DFT-PBE predicts that Cs₂PdHgI₆ [I4/mmm] has a mean atomic volume of 44.9 A^3/atom.
optB86b-vdW gives TaTiNb₂O₈ [Pmmm] a total magnetic moment per atom of 0.06 μB/atom.